{"formula": "adsorbate-free Ni(111) surface", "case": "ordered monolayer of the carboxylic acid C13H26O2 (R-COOH → RCOO* + ½ H2, R = dodecyl), Γ = 3.85 molecules nm⁻², 1/cell", "xc": "r2SCAN+rVV10 on rev-vdW-DF2 geometries", "remark": "not checked against measurements; uncertain by about 0.2 μB", "change in slab spin moment due to the molecular overlayer (ferromagnetic state) [μB per molecule]": 0.2}
{"formula": "perovskite CaTiO3 with 1 In for Ti and 1 Nb for Ti in 8 formula units", "case": "lowest arrangement found, stress-free, space group P1, pseudocubic axes a ≤ b ≤ c", "xc": "PBEsol on r2SCAN+rVV10 geometries", "remark": "this method missed its lab check", "ion-clamped dielectric constant in the a direction": 5.75, "bb component of the electronic dielectric tensor": 5.71, "high-frequency dielectric constant along c": 5.65}
{"formula": "OSG (SiCOH) with one methyl group per Si atom (modeled as Si22C22O33H66)", "case": "one Kr atom, closest guest–host pair Kr···H at 2.66 Å, in one cell's bottleneck centred 1.96 Å from the nearest atom of the glass without the guest", "xc": "transition-state theory on r2SCAN+rVV10", "remark": "not checked against measurements; the glass is a bond-switching model; uncertain by an order of magnitude or more; a real film may be far more permeable", "decadic logarithm of the gas permeability coefficient in mol·m⁻¹·s⁻¹·Pa⁻¹ for that cell at infinite dilution and 25 °C": -26.0, "decadic logarithm of the gas permeability coefficient in mol·m⁻¹·s⁻¹·Pa⁻¹ for that cell at infinite dilution and 200 °C": -21.6, "decadic logarithm of the gas permeability coefficient in mol·m⁻¹·s⁻¹·Pa⁻¹ for that cell at infinite dilution and 400 °C": -19.3}
{"formula": "the reactant complex of the gas-phase ligand exchange Ir(Me-amd)(CO)2 + AlH3 → IrH(CO)2 + AlH2(Me-amd)", "case": "singlet; Me-amd: N,N'-dimethylacetamidinate", "xc": "ωB97M-V//ωB97X-D3(BJ)", "remark": "not checked against measurements", "ΔH_298 with respect to the isolated reactants [kJ/mol]": -108.3}
{"formula": "amorphous Ta2O5", "case": "reaction Ta-O + H2S → Ta-SH + H-O of one molecule with one Ta-O bond, at one 2.01 Å bond picked for a low transition state, with the attacked Ta bonded to 5 O, and the leaving O to 3 Ta at angles of 100° and 141° to the bond", "xc": "rev-vdW-DF2 on r2SCAN+rVV10 geometries", "remark": "barely checked against measurements; a learned potential made the glass; probably about 0.2 eV too low, to judge by coupled cluster on molecules; the search is unsure in glasses with a metal; the attacked bond doesn't fully break; the product is barely a minimum", "saddle-point energy (isolated molecule + pristine glass taken as zero) [eV]": 0.80, "barrier to reaction from the molecule's energetically most favourable state beside the bond [eV]": 0.77}
{"formula": "Mn-for-Si substitution at the coincidence interface of O-terminated α-quartz SiO2(0001) on tetragonal MoSi2(110)", "case": "most open Si site, solute density 1/1.59 nm⁻², coincidence cell 9:7, twist 19°, ε(SiO2) = 4.4%, 4%", "xc": "r²SCAN", "remark": "not checked against measurements; an idealized interface, with no sites tried inside the SiO2; the partner has distorted", "segregation energy relative to a substitutional site in bulk MoSi2 (negative = favorable segregation) [eV]": -0.37}
{"formula": "amorphous In-Ga-Zn-O (In:Ga:Zn = 5:1:6)", "case": "In atom (bonded to 6 O; 3.98 Å from the defect) at an O vacancy (charge 0; the missing O was bonded to 4 Zn; nearest metals Zn at 1.6 Å, Zn at 1.6 Å, Zn at 1.7 Å, Zn at 2.1 Å and Ga at 3.5 Å)", "xc": "r²SCAN", "remark": "such values missed their lab check, which had only other elements; a learned potential made the glass", "¹¹⁵In C_Q [MHz]": 226, "quadrupolar asymmetry parameter η_Q": 0.30}
{"formula": "mixed H/F-terminated Ge(111), made from the one-H-per-top-Ge-atom surface by replacing 7.2 H per nm² with F", "case": "surface unit cell of 1.25 nm²", "xc": "r2SCAN+rVV10", "remark": "from a provisional projection", "mean ICOHP of the intact Ge–Ge back bonds before modification, for surface Ge bonded to 1 F of the added atoms [eV]": -5.29, "⟨ICOHP⟩ of intact Ge–Ge backbonds, after modification, surface Ge with 1 added F [eV]": -5.45}
{"formula": "reaction ZrCp2Cl2* + AlCl2* → ZrCp2Cl* + AlCl3* on Al-terminated D023-ZrAl3(110)", "xc": "rev-vdW-DF2", "TS Zr···Cl distance (bond cleavage) [Å]": 3.15, "Cl-Al bond length in the transition state (forming bond) [Å]": 2.60, "magnitude of the imaginary vibrational wavenumber at the saddle point, slab kept rigid [cm-1]": 74, "net charge on the adsorbate at the saddle point (Bader partitioning) [e]": -1.27, "ZPE(TS) − ZPE(reactant state) [eV]": 0.00}
{"formula": "bare Co(0001) slab", "case": "Ti atom (in Cl3Ti; bonded to 3 Cl, and to 2 Co of the surface) of the adsorbed product of the step TiCl4 → TiCl3* + Cl*, adsorbed at a surface density of 1.19 × 10¹⁴ per cm²", "xc": "r2SCAN+rVV10", "remark": "the product may have lower forms", "smallest bond length d(Ti–Cl) [Å]": 2.28, "largest bond length d(Ti–Cl) [Å]": 2.29, "minimum Ti–Co bond distance to the substrate [Å]": 2.14, "max. Ti-Co bond length (adsorbate-substrate) [Å]": 3.05, "height z (z = 0 at the top heavy atom of the adsorbate-free surface) [Å]": 2.0}
{"formula": "isolated In(ads) at step B (triangular microfacet) of Pd(111)", "xc": "transition-state theory on PBEsol", "remark": "the same calculation in r2SCAN+rVV10 missed its lab check on barriers; the program warned about an electronic state", "edge-diffusion jump rate per path along the base of the step at 25 °C [s⁻¹]": 1.1e+06, "edge-diffusion jump rate per path along the base of the step at 100 °C [s⁻¹]": 2e+07, "edge-diffusion jump rate per path along the base of the step at 250 °C [s⁻¹]": 5.2e+08, "edge-diffusion jump rate per path along the base of the step at 400 °C [s⁻¹]": 3.2e+09}
{"formula": "amorphous In-Ga mixed oxide with a molar In-to-Ga ratio of 1:5", "case": "O atom (bonded to 3 Ga; 3.81 Å from the defect) at interstitial H (charge -1; as a hydroxyl; nearest metals Ga at 2.6 Å, In at 2.7 Å, Ga at 2.8 Å, Ga at 2.9 Å and Ga at 3.2 Å)", "xc": "LAK on r2SCAN geometries", "remark": "such values missed their lab check; a learned potential made the glass; metals trap two of the electrons, and in HSE06 such forms are almost never as stable as charge +1; includes a lasting rearrangement of the glass", "C_Q (e²qQ/h) of ¹⁷O [MHz]": 4.20}
{"formula": "3/4-ML F-covered AlN(0001) (ML = one F per top Al) after uptake of 4.0 HF per nm²", "case": "reaction HF(g) → HF(surface, split or whole), surface unit cell of 1.00 nm²", "xc": "RPA@PBEsol//r2SCAN+rVV10", "remark": "not checked against measurements; a rebuilt layer, which a real surface needn't reach; the polar slab has an unscreened field", "avg. reaction energy, zero to current coverage [eV]": -2.18}
{"formula": "monolayer MoS2 with Cl substituting for S at 2.9 per nm²", "case": "recoil ejection of Mo from the surface, kick along the outward normal to Mo, 4 Mo-S and 2 Mo-Cl bonds to the surface, 1.90 Å below the highest atom, 1.40 nm² cell at 0 K, one trajectory at 12.14 eV recoil", "xc": "r2SCAN molecular dynamics", "angle between the MoCl2S velocity and the surface normal at the moment of escape [°]": 30, "parallel kinetic energy E_∥ of MoCl2S on clearing the surface [eV]": 0.32, "ro-vibrational KE of MoCl2S upon detachment from the surface [eV]": 1.53, "slab KE as the MoCl2S fragment clears the surface [eV]": 1.31, "greatest atomic displacement in the substrate at the instant the recoiling MoCl2S escapes [Å]": 3.13}
{"formula": "gallium mononitride", "case": "Zn-Zn pair (Zn(Ga)–Zn(Ga)), global-minimum configuration found for each charge state", "xc": "DD-r2SCAN", "remark": "not checked against measurements", "lowest principal value of the elastic dipole tensor for q = -1, E_F = E_VBM (positive = expansive) [eV]": -0.3, "second-largest principal value of the elastic dipole tensor P_ij at q = -1 with the Fermi level at the valence band edge (positive sign for expansion) [eV]": 5.8, "largest principal elastic dipole component, q = -1, Fermi level referenced to and set at the VBM (positive sign for lattice dilation) [eV]": 9.0}
{"formula": "trisilicon tetranitride", "sg": "#176", "case": "decohesion between adjacent (11-21) planes, β-Si3N4-type structure, a corrugated cut whose sides interlock by 0.52 Å, with Si outermost on both sides", "xc": "HSE06 on r2SCAN geometries", "remark": "not checked against measurements; a lower structure may be missing; may depend on the slab's thickness", "relaxed W_sep (1×1 cell, total for the two surfaces) [J m-2]": 5.77}
{"formula": "amorphous In-Zn mixed oxide with a molar In-to-Zn ratio of 1:2", "case": "In atom (bonded to 5 O at 2.06 to 2.33 Å), pristine structure from quench run 5", "xc": "r²SCAN", "remark": "such values missed their lab check, which had only other elements; a learned potential made the glass", "¹¹⁵In C_Q [MHz]": -276, "quadrupolar asymmetry parameter η_Q": 0.59}
{"formula": "fluorinated monoclinic HfO2(-111), with 18.3 F per nm², after adding 6.1 HF per nm²", "case": "one impact of a neutral 50 eV Ar atom, incident along the normal, on a line that passes 1.12 Å from H 2.2 Å below the top and 0.58 Å from O 2.9 Å below the top, slab at 0 K, at the moment of the greatest force on the projectile", "xc": "r2SCAN molecular dynamics", "remark": "the total energy wasn't well conserved; one trajectory, not a mean", "projectile kinetic energy E_k [eV]": 6.25}
{"formula": "amorphous In-Zn mixed oxide with a molar In-to-Zn ratio of 2:1", "case": "In atom (neighbours O at 2.09, 2.12, 2.14 and 2.19 Å; H at 2.35 Å; nearest metal Zn at 3.11 Å; 2.16 Å from the defect) at an O vacancy holding one H (charge 0; as H on metal; the missing O was bonded to 2 In and 1 Zn; nearest metals In at 2.1 Å, In at 2.2 Å, Zn at 2.8 Å, In at 3.5 Å and Zn at 3.7 Å)", "xc": "HSE06 on r2SCAN geometries", "remark": "not checked against measurements; a learned potential made the glass; it may ionize in a larger cell; this method's Ga and In couplings were 30 to 70% too small in two measured radicals; the isotropic part lacks core polarization; this form is never the stable one in HSE06", "¹¹⁵In Fermi contact hyperfine coupling [MHz]": 178, "weakest principal hyperfine coupling to the indium-115 nucleus [MHz]": 171, "¹¹⁵In hyperfine interaction along the principal axis of second-strongest coupling [MHz]": 172, "principal value of A(¹¹⁵In) with the largest magnitude [MHz]": 192}
{"formula": "InN (P63mc) with Si on 6.25% of the In sites (2.0×10²¹ cm⁻³)", "case": "periodic array of neutral dopants, at the undoped r2SCAN lattice, no spin-orbit coupling", "xc": "LAK on r2SCAN geometries", "remark": "not checked against measurements", "ε_F − ε_c for rigid undoped-host bands at matched electron concentration [eV]": 2.016, "rigid-band density of states at the Fermi level of the undoped host at the same electron concentration [per eV per cm³]": 2.9e+21}
{"formula": "P-4m2 InAlP2 doped with 1.4×10^21 cm^-3 Ge on P sites (6.25% substitution)", "case": "ordered alloy, periodic array of neutral dopants, at the undoped r2SCAN lattice, site symmetry mm2", "xc": "r²SCAN", "remark": "not checked against measurements", "average Ge nearest-neighbor distance [Å]": 2.516, "shortest bond length around Ge [Å]": 2.436, "largest distance from Ge to a nearest neighbor [Å]": 2.596, "deviation of the germanium position from the ideal site [Å]": 0.08, "mean undoped-host bond length at the substitution site [Å]": 2.463}
{"formula": "a stack of α-In2Se3 (fourfold side up), α-In2Se3 (fourfold side down) and α-In2Se3 (fourfold side down) (bottom to top) in AcBbA CaAbC BcCaB stacking", "case": "sites lettered from the bottom, anions in capitals", "xc": "rev-vdW-DF2", "remark": "not checked against measurements; rough, as the gap is nearly or fully closed", "mean on-site electrostatic potential of layer 2 with respect to that of layer 1 (layers labeled from the bottom) [mV]": 174.7, "mean on-site electrostatic potential of layer 3 with respect to that of layer 2 (layers labeled from the bottom) [mV]": -769.1}
{"formula": "zinc monoxide", "case": "Cr substituting for Zn, charge +1, spin 3/2, about Cs symmetry, nucleus: Zn with 4 O at 1.95 to 2.03 Å, 3.29 Å from the atom with the most spin, mean of 2 alike", "xc": "HSE", "remark": "the isotropic part lacks core polarization", "⁶⁷Zn Fermi contact parameter a [MHz]": 2.48, "⁶⁷Zn dipolar hyperfine coupling T (A∥ = a_iso + 2T) [MHz]": 0.20}
{"formula": "amorphous In-Zn mixed oxide with a molar In-to-Zn ratio of 1:3", "case": "O atom (bonded to 4 Zn; 3.56 Å from the defect) at interstitial H (charge -1; as a hydroxyl; nearest metals Zn at 2.5 Å, In at 2.5 Å, Zn at 2.6 Å, In at 2.7 Å and Zn at 2.7 Å)", "xc": "HSE06 on r2SCAN geometries", "remark": "such values missed their lab check; a learned potential made the glass; it may ionize in a larger cell; metals trap two of the electrons, and in HSE06 such forms are almost never as stable as charge +1", "C_Q (e²qQ/h) of ¹⁷O [MHz]": -2.70}